Computed values

According to DFT (PBEsol), the (11-20) surface of Pb3CdS2Se2 in R-3m (6.2 Å film) has a VBM depth below vacuum of 4.80 eV.

According to rev-vdW-DF2, the (101) surface of ThCr2Si2-type BaRu2As2 in I4/mmm (3.9 Å film) has a VBM depth below vacuum of 4.34 eV.